Computed values

## In2SeS in P-3m1, sheet, 1 layer
PET-OMat-S+D3(BJ) (machine-learned potential) results
energy of cleavage: 0.3 J m⁻²

## 2H-WTe₂ in P6₃/mmc, hexagonal, 2D form, 2 monolayers
rev-vdW-DF2 results
energy of cleavage: 0.4 J m⁻²

## rhombohedral NbSe₂ in R3̄m, rhombohedral, 2D form, 1 ML
LDA results
energy of cleavage: 0.3 J m⁻²

## trigonal HfWN₂ in P3, trigonal, neutral V(Hf) center (3-fold site), 36-atom simulation cell
PBE results
mean outward NN displacement Δr around the defect: 0.054 angstrom
maximum host-atom displacement Δr_max: 0.068 angstrom

## HfZr2TiO8 in Cm
r2SCAN results
lattice parameter a: 11.09 angstrom
b lattice parameter: 3.960 angstrom
c-axis length: 7.891 angstrom

## AlInGaB3N3P3 in P3
PBE+D3(BJ) results
CBM effective mass: 0.26 m0

## trigonal ordered W₀.₅Mo₀.₅S₀.₅Te₁.₅ in P3m1, trigonal, neutral Teᵢ center, 24-atom simulation cell
rVV10 results
calculated energy gap between occupied and unoccupied states: 0.000 eV

## monoclinic Li₄AgF₅ in C2/m, monoclinic, neutral Liᵢ center, supercell size: 30 atoms, reference: pure elements
PBEsol results
ΔE_f: 0.1 eV

## orthorhombic ordered Cd₀.₅Zn₁.₅SO in Amm2, orthorhombic
PBEsol results
direction-averaged hole mass m_h (harmonic mean): 0.360 m0
shear modulus (VRH average): 24.14 GPa
Hill Young's modulus E_H: 66.22 GPa
max. Γ phonon freq. (computed cell): 517.2 1/cm
mixing energy relative to CdZn₃O₄ and CdZn₃S₄ in the Amm2 structure: 8.754 meV/atom

## PbGe2Si3C6 in P31m
PBE results
V/N: 12 Å³ per atom

## MnP-type PtGe in Pnma, orthorhombic
PBE results
electronic DOS in a window of about ±0.4 eV centered on the Fermi energy: 0.291 states/eV per atom

## rhombohedral Hf₂CH in R3̄m, rhombohedral, (101̄0)-oriented surface, t_film = 5.7 Å
PBEsol results
specific surface energy: 3.0 J m⁻²

## delafossite CuYO₂ in R3̄m, rhombohedral, Cd(Cu) center, doped with 25% cadmium
PBEsol results
lattice parameter a: 3.516 angstrom
c-axis length: 17.26 angstrom
average distance from the dopant site to its 2 nearest neighbors: 2.162 angstrom
relative change in volume per atom: 2.447 %

## monoclinic HfSnTe₂Se₂ in C2, monoclinic
PBE0 results
calculated VBM–CBM gap: 1.8 eV

## trigonal ordered In₀.₇₅Ga₀.₂₅Se₀.₅S₀.₅ in P3m1, trigonal, Cd(Ga) center, doped at 1 in 4, biaxially strained by -3% in the (0001) plane
PBE+D3 results
remark: doubtful: it includes the strain energy of another functional's geometry
substitution energy: 1.1 eV

## monoclinic Cu₂PdSn in P2₁/m, monoclinic, (010)-oriented surface, t_film = 8.8 Å
r2SCAN results
specific surface energy: 1.0 J m⁻²